1. HfZrS2Se2 in Cm, monoclinic: LAK (remark: doubtful: it includes the strain energy of another functional's geometry) heat of formation -1.63 eV atom⁻¹
2. Mn3Al in Fm-3m, cubic: DFT-LDA (remark: not the ground state; doubtful: it includes the strain energy of another functional's geometry) heat of formation -0.04 eV atom⁻¹
3. Ni2Ga2S4BrCl3, two-dimensional (2D) nanosheet: PET-OMat-S (machine-learned potential) heat of formation -0.62 eV atom⁻¹
4. Sn2S3Se in Pm, monoclinic, two-dimensional (2D) nanosheet, 1-layer slab: PET-OMAD-S+D3(BJ) (machine-learned potential) heat of formation -0.41 eV atom⁻¹
5. KAgBr2 in P-3m1, trigonal: PBE+D3 (remark: doubtful: it includes the strain energy of another functional's geometry) heat of formation -1.15 eV atom⁻¹
6. InAlAsSb in R3m, rhombohedral: SevenNet-0 (machine-learned potential) heat of formation -0.22 eV atom⁻¹
7. WIrO4 in Cmmm, orthorhombic: DFT (PBE) (remark: doubtful: it includes the strain energy of another functional's geometry) heat of formation -1.34 eV atom⁻¹
8. K3P in P63/mmc: r2SCAN meta-GGA (remark: doubtful: it includes the strain energy of another functional's geometry) heat of formation -0.34 eV atom⁻¹
9. Hg5ZnSe3Te3 in Cm, monoclinic: r2SCAN meta-GGA heat of formation -0.27 eV atom⁻¹
10. AuCuSn2 in P3m1, trigonal: DFT (PBEsol) heat of formation -0.16 eV atom⁻¹
11. orthorhombic CsPbBr3 in Pnma: DFT-LDA (remark: doubtful: it includes the strain energy of another functional's geometry) heat of formation -1.71 eV atom⁻¹
12. LiAlH4 in P-43m: DFT (PBEsol) heat of formation -0.09 eV atom⁻¹ [experiment: LiAlH4 (P21/c): formation enthalpy = -116 kJ/mol]